DFT results

compound & case & theory & remark & result \\
\hline
reaction of Ti(N(CH3)2)2Cl2* with AlI2* to give Ti(N(CH3)2)2Cl* and AlClI2* on Al-terminated γ-TiAl(110) & - & RPBE//rev-vdW-DF2 & this method puts whole depositions too far uphill & reaction energy E_rxn, non-interacting separate adsorbates -0.03 eV \\
anatase TiO2 co-doped with 1 N substituting for O and 1 interstitial H per 8 formula units & lowest arrangement found, stress-free, space group Cm & DD-PBE0 on r2SCAN+rVV10 geometries & not checked against measurements & calculated energy gap 3.23 eV \\
MoCl5 adsorbed on AlN(0001) with NH2 on 3/4 of the top Al atoms and NH3 on the remaining 1/4 & coverage 1.00 per nm², intact & HSE06-D3//r2SCAN+rVV10 & not checked against measurements; the gap nearly closes, so it's sensitive to the cell and method; the slab has an unscreened polarization field; at best metastable, as a reacted form is lower in r2SCAN+rVV10 & adsorption energy, defined as E(adsorbate/surface) − E(surface) − E(free adsorbate) -0.63 eV \\
aqueous [Fe(HP2O7)(OH)(H2O)3]⁻ ion & octahedral, sextet, ligand bound by 2 phosphoryl O, protonated at phosphoryl O; ligand, in any protonation state: pyrophosphate & ωB97M-V/SMD//B3LYP-D4 with no outer waters & - & IAO charge on Fe 1.89 e; IAO charge on the HP2O7 ligand -2.48 e; ⟨q_IAO⟩ of the H₂O ligands 0.07 e; q_IAO(OH ligand) -0.63 e; most positive IAO partial charge among the hydrogen atoms 0.438 e; net spin population (α − β) on Fe 4.30 \\
isolated neutral Mg–Pd diatomic system & lowest electronic state found, relative to the separate atoms & scalar-relativistic CCSD(T) & not checked against measurements & interaction energy ΔE_int at 0.2 Å 10069.2 eV; interaction energy ΔE_int at 0.25 Å 6176.6 eV; interaction energy ΔE_int at 0.3 Å 4048.5 eV; interaction energy ΔE_int at 0.35 Å 2811.6 eV; interaction energy ΔE_int at 0.4 Å 2020.9 eV; interaction energy ΔE_int at 0.45 Å 1457.3 eV \\
amorphous indium gallium zinc oxide with an atomic ratio of In:Ga:Zn = 1:1:2 & O vacancy (charge +1; the missing O was bonded to 1 In, 1 Ga and 2 Zn; nearest metals Zn at 1.7 Å, Zn at 2.0 Å, In at 2.3 Å, Ga at 2.9 Å and Ga at 3.7 Å) & DFT-r2SCAN & not checked against measurements; a learned potential made the glass; this form is never the stable one in HSE06 & second-moment width √M2 of the full In, Ga and H ESR hyperfine envelope 17.0 mT; standard deviation of the full EPR spectrum due to In, Ga and H hyperfine splittings excluding the largest-contributing nucleus 14.0 mT; spin participation ratio (as a fraction of a cell of about 160 atoms) 0.060 \\
bond-breaking step NH3* → NH2* + hydrogen adatom on molybdenum (110) with a preadsorbed C6H6 density of 1.7 nm⁻² & 1.75 nm² cell & r2SCAN+rVV10//rev-vdW-DF2 & the same calculation in rev-vdW-DF2 missed its lab check on clean surfaces' barriers & activation energy from the adsorbed reactant 0.66 eV; transition-state energy relative to the separately adsorbed products 1.79 eV \\
SiO2 on Si0.75Ge0.25(110) with the in-plane lattice parameter of the Si0.75Ge0.25 fixed to that of Si & Si dangling bond (backed by three Si, a centre of the Pb family) near the interface, 0.9 Å into the Si0.75Ge0.25 from interface 1, total charge 0, reaction: Si• + H2O → Si-OH + H & HISS & one path at one site in one model; the bonds that change differ from those named; the released atom ends up bonded, not free; not checked against measurements & energy of the transition state relative to the final state 0.96 eV \\
reaction cyclo[C(CCH)CCHCHCH]* → cyclo[C(C)CCHCHCH]* + CH* on Al/Ni-terminated NiAl(110) & - & RPBE//rev-vdW-DF2 & - & activation energy from the adsorbed reactant 1.73 eV \\
surface-fluorinated bixbyite In2O3(111) (F coverage: 3.4 atoms/nm²) & reaction In* + F* + Hacac(g) → In(acac)* + HF(g) at a top In atom (originally bonded to 3 O and 3 F), 1.78 nm² cell & r2SCAN+rVV10 & not checked against measurements; a state may be metastable & ΔE_uptake of the ligand -0.32 eV \\
Si(111) surface with each topmost Si atom bonded to one H atom & etch step (*Si)SiI3 + H2O(g) → *SiH + SiI3(OH)(g) (H2O breaking the last Si-Si back bond), 1.15 nm² cell & HSE06-D3(BJ)//r2SCAN+rVV10 with a ωB97M-V cluster correction & r2SCAN+rVV10 missed its lab check on barriers; a lower path may exist & intrinsic activation barrier (referenced to the adsorbed reactants) 2.04 eV; E(TS) − E(separated reactants) 1.85 eV; Ea,rev (from adsorbed products) 2.67 eV; overall reaction barrier, taken as the greatest climb from any state to a later one on the energy profile including desorption 2.04 eV \\
amorphous InGaZnO4 of low density (5.24 g/cm³) & Zn atom (with a share of the trapped electrons; neighbours O at 1.90, 1.98 and 2.20 Å; nearest metal Ga at 2.51 Å; 1.75 Å from the defect) at an O vacancy (charge 0; the missing O was bonded to 1 Ga and 3 Zn; nearest metals Ga at 1.6 Å, Zn at 1.7 Å, Zn at 2.5 Å, Zn at 2.6 Å and Zn at 3.7 Å) & DFT-r2SCAN & not checked against measurements; a learned potential made the glass; with the core hole its sign may differ & initial-state Zn 1s core-level binding energy shift relative to the Zn average in the defect-free film 0.40 eV; initial-state Zn 1s core-level shift (CLS) from the same atom's binding energy in the pristine structure 0.48 eV \\